First-principles data

We ran DFT (PBEsol) on a CoFe(010) slab (space group No. 11) (7.9 Å thick layer) and found that its mean NN distance is 2.374 Å, its film thickness t from the outermost nuclear positions is 5.955 Å and its minimum nearest-neighbour distance is 2.350 Å.
We ran DFT (PBEsol) on a (110) slab of orthorhombic tridymite (silica) (space group No. 20) (4.4 Å thick layer) and found that its mean NN distance is 1.632 Å, its film thickness t from the outermost nuclear positions is 2.264 Å and its minimum nearest-neighbour distance is 1.613 Å.
We ran DFT (PBE) on an alpha-silver aluminate(11-20) slab (8.7 Å thick layer) and found that its mean NN distance is 1.919 Å, its film thickness t from the outermost nuclear positions is 7.562 Å and its minimum nearest-neighbour distance is 1.786 Å.
When a MnP-type platinum silicide(010) slab (9.1 Å thick layer) is calculated with DFT (PBE), the mean NN distance is 2.394 Å, the film thickness t from the outermost nuclear positions is 7.211 Å and the minimum nearest-neighbour distance is 2.353 Å.
We ran DFT (PBEsol) on a CoCu(11-20) slab (space group No. 187) (4.9 Å thick layer) and found that its mean NN distance is 2.349 Å, its film thickness t from the outermost nuclear positions is 3.654 Å and its minimum nearest-neighbour distance is 2.300 Å.
We ran DFT (PBE) on a (0001) slab of ferric oxide (Fe2O3) (space group No. 167) (8.9 Å thick layer) and found that its mean NN distance is 1.888 Å and its film thickness t from the outermost nuclear positions is 7.896 Å.
When an ordered BiSbSe1.5Te1.5(010) slab (space group No. 8) (6.3 Å thick layer) is calculated with DFT (PBE), the mean NN distance is 2.759 Å, the film thickness t from the outermost nuclear positions is 6.568 Å and the minimum nearest-neighbour distance is 2.483 Å.
We ran DFT (PBEsol) on the (0001) surface of Ni3Sn (space group P63/mmc) (4.2 Å film) and found that its mean NN distance is 2.470 Å, its film thickness t from the outermost nuclear positions is 2.575 Å and its minimum nearest-neighbour distance is 2.414 Å.
When an atomically thin sheet of Br4CdFe (space group No. 12) (layer count 2) is calculated with rVV10, the mean NN distance is 2.691 Å, the vertical distance between the top and bottom atoms is 9.341 Å and the mean layer spacing is 6.208 Å.
We ran PBE+D3(BJ) on an atomically thin sheet of Ga3SSe2 (space group No. 8) (layer count 1) and found that its mean NN distance is 2.428 Å, its vertical distance between the top and bottom atoms is 4.902 Å, its length of lattice vector a is 3.727 Å and its unit-cell parameter b is 19.30 Å.
We ran DFT (PBEsol) on the (001) surface of ZnSnO3 (space group C2/m) (22.6 Å film) and found that its mean NN distance is 1.972 Å, its film thickness t from the outermost nuclear positions is 21.92 Å and its minimum nearest-neighbour distance is 1.872 Å.
When the (11-20) surface of Na3I2Br (space group P-6m2) (6.5 Å film) is calculated with DFT (PBEsol), the mean NN distance is 2.953 Å, the film thickness t from the outermost nuclear positions is 4.513 Å and the minimum nearest-neighbour distance is 2.804 Å.